DFT results

Formula	Case	Functional	Remark	Result
F-terminated α-quartz SiO$_2$(0001) (9.7 F/nm²)	etch step (*O)2SiF2 + FNO(g) → (*O)SiF3 + *ONO (FNO breaking the Si-O back bond), simulation cell of 1.44 nm²	transition-state theory on r2SCAN+rVV10	this method missed its lab check on barriers; a lower path may exist	log10 of the rate of crossing the barrier in s⁻¹ (from the gas at 1 Torr, per free site, 25 °C) -7.3; log10 of the rate of crossing the barrier in s⁻¹ (from the gas at 1 Torr, per free site, 250 °C) -4.0; log10 of the rate of crossing the barrier in s⁻¹ (from the gas at 1 Torr, per free site, 600 °C) -2.0; log10 of the rate constant of crossing the barrier in s⁻¹ (from the adsorbed state, 25 °C) -0.4; log10 of the rate constant of crossing the barrier in s⁻¹ (from the adsorbed state, 250 °C) 4.2
silicon (100)-(2×1) surface, dimer dangling bonds each saturated by one H	reaction Si-H* + HfI4 → Si-HfI3* + HI (ligand exchange on a hydrogen-ended surface), A = 1.18 nm² per surface cell	transition-state theory on ωB97M-V//r2SCAN+rVV10	not checked against measurements	log10 of the rate of crossing the barrier in s⁻¹ (from the gas at 1 Torr, per free site, 100 °C) -14.6; log10 of the rate of crossing the barrier in s⁻¹ (from the gas at 1 Torr, per free site, 200 °C) -11.4; log10 of the rate of crossing the barrier in s⁻¹ (from the gas at 1 Torr, per free site, 300 °C) -9.2; log10 of the rate of crossing the barrier in s⁻¹ (from the gas at 1 Torr, per free site, 400 °C) -7.7; log10 of the rate constant of crossing the barrier in s⁻¹ (from the adsorbed state, 100 °C) -9.3; log10 of the rate constant of crossing the barrier in s⁻¹ (from the adsorbed state, 200 °C) -4.5